aqueous conversion of [Mn(C3H2O4)2(H2O)2]²⁻ (octahedral, sextet, ligand bound by 4 carboxyl O) to [Mn(C3H2O4)2]²⁻ (tetrahedral, sextet, ligand bound by 4 carboxyl O), balanced by liquid water; ligand, in any protonation state: malonate; r2SCAN-D4/SMD//B3LYP-D4 with no outer waters (remark: not checked against measurements); ΔG⦵ at 25 °C 14.7 kJ/mol
gas-phase reaction Mn(CO)5 → Mn(CO)4 + CO; a collision-limit estimate on CCSD(T)//PBE0-D3(BJ) (remark: not checked against measurements; a ground state's spin is unsure; a large T1 diagnostic; the program warned about an electronic state; at the collision or kT/h limit); log10(k∞,max/s⁻¹) at 200 °C 13.0; log10(k∞,max/s⁻¹) at 300 °C 13.1; log10(k∞,max/s⁻¹) at 400 °C 13.1
amorphous In-Zn oxide (In:Zn = 5:1), O atom (bonded to 4 In; 3.47 Å from the defect) at an O vacancy holding one H (charge +1; as H on metal; the missing O was bonded to 2 In and 1 Zn; nearest metals Zn at 1.9 Å, In at 2.2 Å, In at 2.5 Å, Zn at 3.2 Å and In at 3.2 Å); LAK on r2SCAN geometries (remark: such values missed their lab check; a learned potential made the glass); C_Q(¹⁷O) 3.33 MHz
MoOBr2 on the Si-terminated (110) surface of Mo3Si precovered with 11.8 O/nm², 1.35 nm² cell; RPBE//rev-vdW-DF2 (remark: the same calculation in rev-vdW-DF2 missed its lab check on clean surfaces; the surface itself rearranges; the layer rearranges into a higher form than its reference, and a lower one may exist; the layer has a lower arrangement that the search missed); binding energy to the surface (negative if bound) -0.57 eV; shift in adsorption energy vs. the clean surface (positive if weaker) 1.79 eV
amorphous InGaZnO4 of low density (4.75 g/cm³), Zn atom (bonded to 4 O; 3.14 Å from the defect) at an O vacancy (charge 0; the missing O was bonded to 2 In and 1 Ga; nearest metals Ga at 1.4 Å, In at 2.0 Å, In at 2.0 Å, Ga at 3.1 Å and Zn at 3.1 Å); r2SCAN (remark: such values missed their lab check; a learned potential made the glass); ⁶⁷Zn NMR quadrupolar coupling parameter C_Q 26.4 MHz; EFG tensor asymmetry 0.47
TaN in P-62m, No. 189, ε-phase structure, in tension along [0001], other stresses relaxed; r2SCAN (remark: past the first instability in r2SCAN); minimum eigenvalue of the acoustic tensor at 20% tensile strain 39.7 GPa; minimum eigenvalue of the acoustic tensor at 22.5% tensile strain -6.5 GPa; minimum eigenvalue of the acoustic tensor at 25% tensile strain -59.9 GPa; minimum eigenvalue of the acoustic tensor at 27.5% tensile strain -28.1 GPa
Nb2N in P-31m, In migration by the vacancy mechanism, on Nb's site, paired with a vacancy of Nb; optB86b-vdW on r2SCAN geometries (remark: not checked against measurements); binding energy of the solute–vacancy pair (positive values mean binding) 0.38 eV
NbAs in I41md, No. 109, freestanding (112) thin film (t = 1.13 nm), 10 atomic layers, unlike faces with the top one Nb-terminated, with 3.2 F atoms/nm² adsorbed in an ordered layer on the top face; PBEsol on rescaled r2SCAN geometries (remark: functionals differ widely on its moments); maximum atomic magnetic moment 0.00 μ_B
antipolar orthorhombic (Pbca) Hf0.5Zr0.5O2 doped with 12.5 cat.% Sc, charge-compensated by oxygen vacancies on 3.12% of the O sites, clamped to the polar phase's (111) plane at +2% biaxial strain, in its own lowest orientation, one quasi-random Hf14Zr14Sc4O62 cell; r2SCAN+rVV10; CN_eff(O) 3.4; average bond distance of O to its bonded neighbors 2.144 Å
reaction Ti(CH3)2Cp2* → Ti(CH3)Cp2* + CH3* on Si-terminated C54-TiSi2(111) precovered with 3.9 N(CH3)2 per nm², 1.82 nm² cell; RPBE//rev-vdW-DF2 (remark: the search may have missed a lower arrangement of the layer); transition-state energy relative to the gas-phase reactant 1.77 eV; difference in gas-referenced transition-state energy between the covered and clean surfaces (covered − clean) 1.27 eV
4H-SiC(0001), with one H on each top Si atom, after replacing 6.1 H per nm² by Cl, 0.98 nm² cell; HSE06//r2SCAN+rVV10 (remark: on the hexagonally stacked one of this polytype's two terraces; r2SCAN+rVV10 missed its lab check on level shifts); energy of the highest occupied electronic state in the slab's upper half, with the vacuum level at zero -7.46 eV; LUMO level of the upper half of the slab relative to vacuum -3.83 eV
amorphous Ga-Zn mixed oxide with a molar Ga-to-Zn ratio of 1:2, H atom (of a hydroxyl; nearest O at 0.974 and 2.06 Å; its O has Zn at 2.00 Å (which has 5 O), Zn at 2.03 Å (4 O)) at interstitial H (charge -1; as a hydroxyl; nearest metals Zn at 2.4 Å, Zn at 2.4 Å, Zn at 2.7 Å, Zn at 2.9 Å and Ga at 3.3 Å); HSE06 on r2SCAN geometries (remark: such values missed their lab check, which had only other elements; a learned potential made the glass; metals trap two of the electrons, and in HSE06 such forms are almost never as stable as charge +1; includes a lasting rearrangement of the glass); quadrupolar coupling C_Q(²H) 0.272 MHz; EFG tensor asymmetry 0.10
monoclinic (P21/c) ZrO2 with Si on 3.12% of the cation sites and Ti on 3.12% of the cation sites, stress-free, one quasi-random Zr30SiTiO64 cell; HSE06 on r2SCAN+rVV10 geometries (remark: not checked against measurements); computed VBM–CBM gap (counting any defect levels) 4.75 eV
Rh_6/SiO2(101) (α-cristobalite, 2.4 OSiMe3 nm⁻², 2.4 OH nm⁻²), lowest form found, unreacted with the surface; rev-vdW-DF2 (remark: the same calculation in r2SCAN+rVV10 missed its lab check; may include a change of the surface itself; an atom lies within the surface; rests on an intact structure that is metastable against reacting with the surface; a cluster reacted with the surface in this method; the flat form isn't level); fragmentation energy, N → 3 + 3 atoms, both fragments adsorbed 4.00 eV
Pca2_1 ZrO2 (100) slab in vacuum (6 cation layers), polar axis c, 1×2 cell, bare, doped with 1 Ce for Zr per 51 Å² cell, dopants in the second cation layer; PBEsol on r2SCAN+rVV10 geometries (remark: the same calculation in r2SCAN+rVV10 missed its lab check; the doped film is only metastable with the dopants in the middle); E(Ce at site) − E(Ce at mid-film), negative if favorable -0.060 eV per Ce
monoclinic HfO2, V_O–V_Hf complex, on the O site with 3 Hf neighbours at a mean 2.08 Å, net spin 2 μB at charge +2 and 1 μB at charge +1; r2SCAN (remark: one charge would lose its carrier to a band; such energies were too low in their lab check); classical (Franck-Condon) emission energy for radiative electron capture at charge +2 3.40 eV
first transition state in the aqueous cleavage of the Si-O bond of Si(OH)3-OSi(CH3)3 (a cluster model of a silylated oxide or low-k film) by HF2⁻, 3 further explicit waters, etchant at 1 mol/L, associative path; at this point: Si-F forms and H transfer; B3LYP-D4/C-PCM; Si–O distance to the leaving group 1.643 Å; magnitude of the imaginary frequency ν‡ 76 cm⁻¹; bond-forming Si–F distance 2.628 Å; entering group–reaction centre–leaving group angle 171 °
Hf replacing Al near the interface of an amorphous HfO2 layer on amorphous Al2O3, 1.1 Å into the amorphous Al2O3 from interface 1, at a site bonded to 5 O; r2SCAN (remark: one site in one model; a metastable level in HSE06; the glass itself may hold the carrier; not converged with the cell's size; the same calculation in HSE06 missed its lab check); ε(0/-1) − E_VBM, a-HfO2 3.80 eV
bare p(2×2)-reconstructed Si(100) with tilted dimers, reaction SiH3(NiPr2) → SiH3* + NiPr2* (dissociative adsorption), 1.18 nm² cell; r2SCAN+rVV10; Si···Si distance at the TS (bond formation) 2.36 Å; saddle-point distance R(N···Si) of the bond formed in the reaction 1.86 Å; TS bond length of the scissile Si-N bond 2.34 Å
the reaction SiCl4* → SiCl3* + Cl* on Si-terminated CoSi2(111) precovered with 1.3 iPr-amd per nm², 1.49 nm² cell, iPr-amd: N,N'-diisopropylacetamidinate; RPBE//rev-vdW-DF2 (remark: the saddle is mainly another motion than the bond's breaking; the clean surface's cell may differ in width); difference in gas-referenced transition-state energy between the covered and clean surfaces (covered − clean) 0.84 eV
polar orthorhombic (Pca21) ZrO2 with Mg on 3.12% of the cation sites, compensating vacancies on 1.56% of the O sites and uncompensated vacancies on 1.56% of the O sites, stress-free, one quasi-random Zr31MgO62 cell, uniform polarization reversal with oxygen crossing the cation planes, through Pbcm; r2SCAN (remark: the same calculation in r2SCAN+rVV10 missed its lab check; real films switch at far lower fields); intrinsic coercive field from the maximum slope of the switching path, forward 14.0 MV/cm; backward intrinsic coercive field (maximum-slope estimate from the switching path) 13.7 MV/cm
wurtzite Zn0.67Mg0.33O with Na on 8.33% of the cation sites and compensating vacancies on 4.17% of the O sites, stress-free, one quasi-random Zn28Mg16Na4O46 cell; r2SCAN+rVV10; theoretical density 4.397 g/cc; effective polar-mode frequency perpendicular to the c-axis 415 cm⁻¹; effective polar phonon frequency along c 385 cm⁻¹
clean (100) surface of TiN, one impact of a neutral 5 eV F atom, incident along the normal, aimed at a point 0.1 Å from the highest Ti atom, on a line that passes 0.10 Å from Ti 0.2 Å below the top and 0.10 Å from N 2.2 Å below the top, slab at 0 K, depths below the host's highest atom, negative above it; r2SCAN molecular dynamics (remark: the total energy wasn't well conserved; one trajectory, not a mean); kinetic energy of the projectile at t = 1 fs 7.94 eV; kinetic energy of the projectile at t = 7.9 fs 8.97 eV; kinetic energy of the projectile at t = 14.3 fs 9.60 eV; kinetic energy of the projectile at t = 20.6 fs 0.39 eV; kinetic energy of the projectile at t = 25.7 fs 3.74 eV; kinetic energy of the projectile at t = 35.4 fs 3.96 eV
Ti–O bond cleavage in Ti(OH)F2-OTi(OH)3 (a cluster model of TiO2) by HF together with H3O⁺ in aqueous solution, 3 further explicit waters, etchant at 1 mol/L, its parts already together, a path on which the metal first binds the new group; LC-ωPBE-D3(BJ)/SMD//B3LYP-D4 (remark: this method missed its lab check; the change with temperature is unreliable; the metal has fewer neighbors than in many solids, so may react far more easily than its film; the metal may hold too few waters; ωB97M-V's barriers on metals are below measured ones; forms with a further bridge, which can be much lower, were left out); base-10 logarithm of the per-bond Eyring rate in s⁻¹ at 80 °C and a pre-associated etchant concentration of 1 mol L⁻¹ 4.7